Calculated properties

formula & space group & system & theory & remark & result \\
\hline
reaction Al(N(CH3)2)I2* → Al(N(CH3)2)I* + I* on Al/Cu-terminated θ-CuAl2(101) & - & - & RPBE//rev-vdW-DF2 & this method puts whole depositions too far uphill & reaction energy with each species adsorbed separately -0.15 eV \\
4H-SiC & P63mc & interstitial Rh, 4H polytype, charge -1, atom: Si with 4 C at 1.76 to 1.89 Å, 3.8 Å from the defect & PBEsol ΔSCF on r²SCAN geometries & such values missed their lab check; the frozen core may make Si's shifts 10 to 20% too large & Si 2p BE shift referenced to the same crystallographic site in the pristine host -0.70 eV; Si 2p XPS chemical shift vs. the mean of all silicon sites in the defect-free crystal -0.68 eV \\
Fe-doped wurtzite AlN with Fe on 4.17% of cation sites & - & zero stress, one Al₄₆Fe₂N₄₈ SQS supercell, best unconstrained minimum-energy path found for switching 48 f.u. & LDA & not checked against measurements & polarization switching barrier 94.2 meV per formula unit \\
second transition state in the aqueous cleavage of the Si-Si bond of Si(OH)3-SiH2BH3⁻ (a cluster model of boron-doped silicon) by water & - & 3 further explicit waters, in pure water, associative path; at this point: Si-Si breaks and H transfer & B3LYP-D4/C-PCM & - & Si–Si(leaving group) distance 3.179 Å; modulus of the imaginary frequency ωi 178 cm⁻¹ \\
alpha-cristobalite SiO₂ (101) surface carrying 4.9 × 10¹⁴ single silanols/cm² & - & band of the bend of OH bonded to Hf and Sn (mixed with the bend of OH bonded to Si; the higher in wavenumber of 2 such; one mode per cell) at the reacting site after the step Sn-O-H* + HfCl4 → Sn-O-HfCl3* + HCl (earlier: SnCl4 binds at O-H and loses Cl as HCl, then H2O replaces the grafted group's Cl with OH, releasing HCl (three times)), computational cell 1.6 nm² in area & r²SCAN+rVV10 & such values missed their lab check in r2SCAN+rVV10; the product may have lower forms & harmonic wavenumber 864 cm⁻¹ \\
beta-Ga₂O₃ & - & vacant Ga site complexed with N substituting for O (Va(Ga)–N(O)), CN(Ga site) = 4 O at 1.84 Å on average, CN(O site) = 3 Ga at 1.87 Å on average, total moment 0 μ_B in the -2 charge state and 1 μ_B in the -3 charge state & HISS & one charge is never the lowest (negative U); a lower electronic state was found; the pair isn't bound at some charges; such values missed their lab check & relaxation energy in charge state -2, from the equilibrium geometry of charge state -3 2.50 eV \\
reaction Hf(CH3O)(MeCp)* → Hf(MeCp)* + CH3O* on Si-terminated HfSi(210) (axes b < c < a) & - & - & harmonic transition-state theory on optB88-vdW//rev-vdW-DF2 & the same calculation in rev-vdW-DF2 missed its lab check on barriers & log10 of the forward rate coefficient in s⁻¹ at 200 °C -4.6; log10 of the forward rate coefficient in s⁻¹ at 300 °C -1.4; log10 of the forward rate coefficient in s⁻¹ at 400 °C 0.8; log10 of the backward rate constant in site⁻¹ s⁻¹ at 300 °C and unit coverages 6.4 \\
polar orthorhombic HfO₂ & Pca2₁ & Mg substituting for Hf complexed with Mg substituting for Hf (Mg(Hf)–Mg(Hf)), ground-state structure at each charge state q & DD-r²SCAN & not checked against measurements & relaxation volume ΔV_rel of the -2 charge state, Fermi energy at the valence band edge 4.4 Å3; defect relaxation volume in charge state -2 at EF = E_CBM 0.8 Å3; strain derivative of the defect formation energy, dE_f/dε, for biaxial tension in the (001) plane, q = -2, EF at the VBM 15 meV/%; strain derivative of the defect formation energy under uniaxial tension along [100], charge state -2, Fermi level at the VBM 80 meV/% \\
wurtzite GaN & - & P substituting for N complexed with Ca substituting for Ga (P(N)–Ca(Ga)), μ_tot(q = +1) = 0 μB, μ_tot(q = 0) = 1 μB, q = 0 in a metastable atomic configuration & HSE & a lower electronic state was found; one vibration describes it poorly; such values missed their lab check & Huang–Rhys factor S for relaxation in charge state +1 from the geometry of charge state 0 34; ħω_eff, charge state q = +1, along the +1/0 configuration coordinate 47 meV; Huang–Rhys factor S for relaxation in charge state 0 from the geometry of charge state +1 66; ħω_eff, charge state q = 0, along the +1/0 configuration coordinate 31 meV \\
additional S atom in a-WN & - & one cell, most stable site, distances to neighboring W atoms 2.34, 2.44 and 2.53 Å, without ZPE correction & r²SCAN & not checked against measurements; a learned potential made the glass & solution energy E_sol at the lowest-energy site (per atom, referenced to triplet S₂ gas) -0.86 eV \\
ordered Ga₀.₈₇₅Al₀.₁₂₅As & F4̄3m & Zr substituting for Ga (Zr(Ga)), ordered-alloy host, Wyckoff position 24g, coordinated by 4 As atoms (mean bond length 2.46 Å) & r²SCAN with HSE06 band edges & this method missed its lab check on levels & zero-phonon energy for hole capture at a centre of charge 0 1.09 eV; relaxation energy for hole capture in charge state 0 0.08 eV; emission bandwidth at room temperature for hole capture by a center of charge 0 0.15 eV \\
Ge on Si's site with added H near the interface of nitrided SiO2 on the polar faces of 4H-SiC & - & d = 3.2 Å into 4H-SiC, interface 1, 4H-SiC (0001) (Si face)/nitrided SiO₂ & r²SCAN & one site in one model; a metastable level in HSE06; the same calculation in HSE06 missed its lab check & Fermi level above the 4H-SiC VBM at which charge states +1 and 0 have equal formation energy 1.73 eV; Fermi level above the 4H-SiC VBM at which charge states 0 and -1 have equal formation energy 1.58 eV \\